DFT results

Q: What does r2SCAN+rVV10 give for Ho2 Se2 Te1 in No. 70?
A: The shear modulus is 28 GPa and the elastic modulus is 69 GPa.

Q: What does DFT-r2SCAN give for Hf1 O6 Si2 in No. 15?
A: The shear modulus is 62 GPa and the elastic modulus is 155 GPa.

Q: What does DFT-r2SCAN give for YTi4N5 in I4/m?
A: The shear modulus is 161 GPa and the elastic modulus is 397 GPa.

Q: What does DFT-r2SCAN give for Nb2 Se1 Te2 in No. 12?
A: The shear modulus is 38 GPa and the elastic modulus is 91 GPa.

Task: estimate the DFT-r2SCAN result for Al4 Dy2 Pt1 Si2 in No. 139.
Answer: shear modulus 63 GPa and elastic modulus 159 GPa

Q: What does DFT-r2SCAN give for Mn2Pd6Cu in P42/mnm?
A: The shear modulus is 56 GPa and the elastic modulus is 150 GPa.

Task: estimate the DFT-r2SCAN result for Ca3 O7 V2 in No. 36.
Answer: shear modulus 80 GPa and elastic modulus 205 GPa

Q: What does DFT-r2SCAN give for Ge2 Pt7 Tb1 in No. 139?
A: The shear modulus is 63 GPa and the elastic modulus is 170 GPa.

Task: estimate the r2SCAN+U result for Cu16 Mg7 O32 Ti1 in No. 5.
Answer: shear modulus 33 GPa and elastic modulus 87 GPa

Task: estimate the DFT-r2SCAN result for Nb5 Sn1 in No. 65.
Answer: shear modulus 54 GPa and elastic modulus 146 GPa

Task: estimate the DFT-r2SCAN result for As3 Ge2 P1 Zn2 in No. 5.
Answer: shear modulus 47 GPa and elastic modulus 115 GPa

Task: estimate the DFT-r2SCAN result for As1 Cr1 in No. 194.
Answer: shear modulus 68 GPa